monoclinic SnHgCu₂Se₂STe (Cm); PBEsol; incompressibility: 62 GPa
tetragonal BiCd₄TeSBr (I-4m2); r2SCAN+SOC; density of states within about 0.2 eV of the Fermi energy: 0.271 states/eV per atom
orthorhombic Al₉Mo₂Nb (Fmmm); vdW-DF2; density of states within about 0.4 eV of the Fermi energy: 0.427 states/eV per atom
1T-palladium diselenide, under 5 GPa pressure; HSE12s; density of states within about 0.2 eV of the Fermi energy: 0.306 states/eV per atom
orthorhombic copper(I) chromite (CuCrO₂) (Cmcm), under 1.5 GPa pressure; DD-r2SCANH; magnetization M: 0.00 μ_B/atom
monoclinic Ga₃InP₃Sb (Pm), shear strain of +2.25% between the [010] and [100] directions; PBEsol (remark: without LO-TO splitting); highest Γ-point phonon frequency: 342 cm-1
monoclinic PtSrBaCl (P2₁/m); HSE06; average volume per atom: 31.4 Å3/atom
KMgRhCl6 (P312); BEEF-vdW (remark: without LO-TO splitting); highest Γ-point phonon frequency: 312 cm-1
wurtzite GaN (P63mc); r2SCAN; unit-cell edge length a: 3.183 Å; unit-cell parameter c: 5.184 Å; crystallographic density Dx: 6.114 g/cm^3; avg. NN distance rNN: 1.946 Å; shortest Ga nearest-neighbor distance: 1.946 Å; vs experimental value: a = 3.189, c = 5.185 Å (hexagonal), density 6.095 g/cm³ (wurtzite, 300 K)
hexagonal ZnTi₆As₂ (P-62m); PBEsol (remark: without LO-TO splitting); highest Γ-point phonon frequency: 331 cm-1
rhombohedral Hg₅S₂Se₂Te (R3m); vdW-DF-C09; computed band gap: 0.00 eV
rhombohedral MoTiCN (R-3m), at the lattice parameters of TiNbCN; r2SCAN+SOC; density of states within about 0.2 eV of the Fermi energy: 0.538 states/eV per atom